PdPt2Cu (Cmmm), (001) surface
functional: r2SCAN
surface energy σ: 1.88 J/m^2

(010)-oriented PbCu₁₆Cd₈Si₇Te₈S₂₄ surface (Cm)
functional: r2SCAN
remark: may be polar
surface energy σ: 0.42 J/m^2

(411)-oriented La₄Pd₆O₁₉ surface (I23)
functional: r2SCAN
surface energy σ: 1.41 J/m^2

HfTa2N5 (Cmcm), (023) surface
functional: r2SCAN
surface energy σ: 0.35 J/m^2